Simulation summary

| crystal | symmetry | case | observed | theory | formation energy [eV per atom] |
|---|---|---|---|---|---|
| Mo₂S₅Te₃W₂ | P3m1 | - | - | rVV10 | -0.56 |
| BiSb₂Te₄ | R3̄m | - | - | rev-vdW-DF2 | -0.10 |
| Cs2AgRhF6 | Fm-3m | - | - | LAK | -2.49 |
| Cr2MoVN4 | P-6m2 | P-6m2 order with 9% unlike pairs | - | DFT (PBEsol) | -0.80 |
| PbCd2Se2Te | Immm | - | - | PET-OMAD-S (machine-learned potential) | -0.40 |
| GaMg₂N | R3̄m | - | - | DFT (r2SCAN) | -0.50 |
| CsMgP | P4/nmm | - | - | hybrid DFT (HSE06) | -0.69 |
| Al₆Co₈GeIn | Fmmm | - | - | MACE-MPA-0 (machine-learned potential) | -0.42 |
| ZnNi3O4 | Pm-3n | - | - | DFT (PBEsol) | -0.97 |
| CaCl₆Ti | R3̄ | - | - | DFT (PBEsol) | -1.90 |
| CeNi | Cmcm | - | formation enthalpy -60.6 kJ/mol, or -0.314 eV/atom (298 K, high temperature calorimetry) | DFT (PBEsol) | -0.24 |
| AsAu₃H₃La₃P₂ | R3 | - | - | SCAN | -0.98 |